{"compound": "Al₂GaBN₄", "space_group": "#4", "method": "DFT (r2SCAN)", "theoretical minimum direct energy gap [eV]": 3.74}